First-principles data

Calculations on initially bare amorphous Al2O3, after adsorbing 14.4 HF per nm² (1.11 nm² cell) with r²SCAN+rVV10 (remark: a rebuilt layer, which a real surface needn't reach; from a provisional projection; one patch of a glass that a learned potential made; the slab may be too thin) yield a F-Al ICOHP (avg.), added F attached to 1 Al of -7.07 eV and a mean F-Al bond order (ICOBI) for added F bonded to 1 Al of 0.56.